Relaxed structures from a DFT study of atomic H adsorbed on Al/Sc-terminated Al3Sc(111) precovered with 5.2 I per nm²

They can include metastable forms and reference structures, such as a clean host or a free molecule. Learned potentials proposed many of the starting structures, and made any amorphous part.

A slab (Al48HI6Sc16), relaxed in rev-vdW-DF2 with the first 32 atoms held:
71
Lattice="11.5808 0 0 -5.7904 10.0292 0 0 0 22.5" pbc="T T F"
Sc 0 0 6
Al 2.895 0 6
Sc 5.79 0 6
Al 8.686 0 6
Al -1.448 2.507 6
Al 1.448 2.507 6
Al 4.343 2.507 6
Al 7.238 2.507 6
Sc -2.895 5.015 6
Al 0 5.015 6
Sc 2.895 5.015 6
Al 5.79 5.015 6
Al -4.343 7.522 6
Al -1.448 7.522 6
Al 1.448 7.522 6
Al 4.343 7.522 6
Al 1.448 0.836 8.364
Al 4.343 0.836 8.364
Al 7.238 0.836 8.364
Al 10.133 0.836 8.364
Sc 0 3.343 8.364
Al 2.895 3.343 8.364
Sc 5.79 3.343 8.364
Al 8.686 3.343 8.364
Al -1.448 5.85 8.364
Al 1.448 5.85 8.364
Al 4.343 5.85 8.364
Al 7.238 5.85 8.364
Sc -2.895 8.358 8.364
Al 0 8.358 8.364
Sc 2.895 8.358 8.364
Al 5.79 8.358 8.364
Al -0.005 1.637 10.724
Sc 8.688 1.649 10.741
Al 5.808 1.673 10.728
Al 4.365 4.149 10.723
Al 1.451 4.18 10.703
Al -2.883 6.652 10.71
Al 2.903 6.661 10.699
Sc 5.797 6.652 10.714
Al -1.453 9.196 10.719
Al 1.465 9.166 10.719
Sc 2.897 1.693 10.821
Al -1.431 4.178 10.813
Al 7.262 4.16 10.79
Sc 0.008 6.705 10.807
Al -4.34 9.192 10.805
Al 4.358 9.163 10.817
Al 1.309 2.593 13.037
Sc 2.921 4.987 13.048
Al -1.568 7.598 13.028
Al -1.438 2.543 13.114
Al 7.216 2.494 13.145
Al 5.775 4.992 13.076
Al 4.291 7.489 13.106
Al -4.312 7.561 13.066
Sc 0.023 10.004 13.059
Al 2.854 9.983 13.095
Al 2.965 0.015 13.206
Al 4.474 2.489 13.238
Al 0.077 5.04 13.195
Al 1.57 7.501 13.224
Sc 0.007 0.017 13.269
Sc -2.884 5.048 13.268
H 5.716 8.179 14.003
I 9.681 0.579 15.57
I 3.276 3.688 15.579
I -1.046 4.824 15.647
I 6.85 5.726 15.551
I 0.262 8.604 15.566
I 1.882 0.002 15.67

A slab (Al48HI6Sc16), relaxed in rev-vdW-DF2 with the first 32 atoms held:
71
Lattice="11.5808 0 0 -5.7904 10.0292 0 0 0 22.5" pbc="T T F"
Sc 0 0 6
Al 2.895 0 6
Sc 5.79 0 6
Al 8.686 0 6
Al -1.448 2.507 6
Al 1.448 2.507 6
Al 4.343 2.507 6
Al 7.238 2.507 6
Sc -2.895 5.015 6
Al 0 5.015 6
Sc 2.895 5.015 6
Al 5.79 5.015 6
Al -4.343 7.522 6
Al -1.448 7.522 6
Al 1.448 7.522 6
Al 4.343 7.522 6
Al 1.448 0.836 8.364
Al 4.343 0.836 8.364
Al 7.238 0.836 8.364
Al 10.133 0.836 8.364
Sc 0 3.343 8.364
Al 2.895 3.343 8.364
Sc 5.79 3.343 8.364
Al 8.686 3.343 8.364
Al -1.448 5.85 8.364
Al 1.448 5.85 8.364
Al 4.343 5.85 8.364
Al 7.238 5.85 8.364
Sc -2.895 8.358 8.364
Al 0 8.358 8.364
Sc 2.895 8.358 8.364
Al 5.79 8.358 8.364
Al -0.013 1.681 10.748
Al 5.799 1.707 10.728
Al 1.461 4.196 10.715
Al 4.319 4.205 10.715
Al -2.884 6.7 10.733
Al -1.474 9.198 10.742
Al 1.419 9.191 10.688
Al 4.366 9.185 10.7
Sc 2.9 1.696 10.757
Sc 8.683 1.659 10.781
Al -1.478 4.195 10.769
Al 7.261 4.2 10.771
Sc -0.019 6.676 10.796
Al 2.878 6.711 10.799
Sc 5.805 6.677 10.761
Al -4.319 9.195 10.756
Al 2.876 9.89 12.979
Sc 11.562 0.004 13.093
Sc 5.796 0.053 13.065
Al 1.385 2.519 13.104
Al 4.39 2.561 13.073
Al 0 4.909 13.107
Al 5.755 4.964 13.095
Al 4.341 7.574 13.103
Al -4.276 7.652 13.129
Al 2.896 0.036 13.212
Al -1.486 2.587 13.222
Al 7.258 2.597 13.171
Sc 2.873 5.029 13.175
Sc -2.911 5.102 13.245
Al 1.385 7.603 13.16
Al -1.471 7.677 13.222
H 5.805 8.274 14.081
I 2.877 3.078 15.518
I 2.838 6.919 15.535
I 6.673 1.109 15.581
I 10.638 1.126 15.606
I 6.761 5.543 15.591
I -1.079 5.835 15.556

A slab (Al48HI6Sc16), relaxed in rev-vdW-DF2 with the first 32 atoms held:
71
Lattice="11.5808 0 0 -5.7904 10.0292 0 0 0 22.5" pbc="T T F"
Sc 0 0 6
Al 2.895 0 6
Sc 5.79 0 6
Al 8.686 0 6
Al -1.448 2.507 6
Al 1.448 2.507 6
Al 4.343 2.507 6
Al 7.238 2.507 6
Sc -2.895 5.015 6
Al 0 5.015 6
Sc 2.895 5.015 6
Al 5.79 5.015 6
Al -4.343 7.522 6
Al -1.448 7.522 6
Al 1.448 7.522 6
Al 4.343 7.522 6
Al 1.448 0.836 8.364
Al 4.343 0.836 8.364
Al 7.238 0.836 8.364
Al 10.133 0.836 8.364
Sc 0 3.343 8.364
Al 2.895 3.343 8.364
Sc 5.79 3.343 8.364
Al 8.686 3.343 8.364
Al -1.448 5.85 8.364
Al 1.448 5.85 8.364
Al 4.343 5.85 8.364
Al 7.238 5.85 8.364
Sc -2.895 8.358 8.364
Al 0 8.358 8.364
Sc 2.895 8.358 8.364
Al 5.79 8.358 8.364
Al -0.013 1.645 10.734
Al -1.458 4.181 10.723
Al 4.322 4.19 10.68
Al 7.233 4.175 10.706
Al -2.876 6.681 10.691
Al 2.908 6.688 10.688
Sc 5.813 6.664 10.727
Al -1.425 9.192 10.728
Al 1.439 9.2 10.719
Sc 2.896 1.678 10.812
Al 5.795 1.698 10.809
Sc 8.694 1.669 10.778
Al 1.397 4.159 10.771
Sc 0.025 6.69 10.802
Al -4.364 9.201 10.775
Al 4.342 9.162 10.826
Sc 2.861 5.036 13.04
Sc 8.627 5.061 13.045
Al 1.347 2.542 13.099
Al 4.345 2.621 13.136
Al 7.265 2.594 13.119
Al 5.704 4.993 13.122
Al -1.517 7.519 13.145
Al 4.298 7.479 13.146
Al -4.313 7.576 13.069
Al 1.555 7.575 13.125
Al -2.865 9.949 13.123
Al 2.855 9.985 13.103
Sc 5.791 0.01 13.161
Al -1.439 2.635 13.203
Al -0.136 5.041 13.209
Sc -0.006 0.016 13.251
H 5.749 8.188 14.051
I 5.786 1.89 15.508
I 7.282 5.809 15.541
I -0.02 8.144 15.526
I 1.94 0.317 15.616
I 9.714 0.646 15.573
I 1.564 4.487 15.554

A slab (Al48HI6Sc16), relaxed in rev-vdW-DF2 with the first 32 atoms held:
71
Lattice="11.5808 0 0 -5.7904 10.0292 0 0 0 22.5" pbc="T T F"
Sc 0 0 6
Al 2.895 0 6
Sc 5.79 0 6
Al 8.686 0 6
Al -1.448 2.507 6
Al 1.448 2.507 6
Al 4.343 2.507 6
Al 7.238 2.507 6
Sc -2.895 5.015 6
Al 0 5.015 6
Sc 2.895 5.015 6
Al 5.79 5.015 6
Al -4.343 7.522 6
Al -1.448 7.522 6
Al 1.448 7.522 6
Al 4.343 7.522 6
Al 1.448 0.836 8.364
Al 4.343 0.836 8.364
Al 7.238 0.836 8.364
Al 10.133 0.836 8.364
Sc 0 3.343 8.364
Al 2.895 3.343 8.364
Sc 5.79 3.343 8.364
Al 8.686 3.343 8.364
Al -1.448 5.85 8.364
Al 1.448 5.85 8.364
Al 4.343 5.85 8.364
Al 7.238 5.85 8.364
Sc -2.895 8.358 8.364
Al 0 8.358 8.364
Sc 2.895 8.358 8.364
Al 5.79 8.358 8.364
Al 1.418 4.175 10.744
Al 4.317 4.193 10.691
Al 7.245 4.179 10.716
Al -2.88 6.687 10.694
Al 2.9 6.686 10.701
Sc 5.808 6.668 10.73
Al -1.427 9.2 10.721
Al 1.44 9.201 10.717
Al -0.004 1.68 10.772
Sc 2.893 1.681 10.801
Al 5.796 1.701 10.814
Sc 8.693 1.665 10.772
Al -1.427 4.178 10.751
Sc 0.017 6.7 10.785
Al -4.363 9.209 10.769
Al 4.35 9.178 10.808
Al 1.37 2.605 13.147
Al 4.336 2.6 13.134
Al 7.273 2.586 13.119
Sc 2.87 5.04 13.139
Al 5.738 4.972 13.071
Sc 8.654 5.061 13.061
Al -1.506 7.525 13.135
Al 4.309 7.516 13.101
Al -4.305 7.587 13.087
Al 1.529 7.556 13.141
Al -2.863 9.948 13.101
Al 2.853 9.958 13.096
Sc -0.008 0.026 13.234
Al -1.447 2.635 13.227
Al -0.072 5.013 13.197
Sc 0.001 10.021 13.161
H 5.749 8.209 14.056
I 5.809 1.878 15.486
I 7.292 5.835 15.528
I -0.07 8.096 15.539
I 1.892 0.609 15.552
I 9.702 0.656 15.559
I 2.819 5 15.89
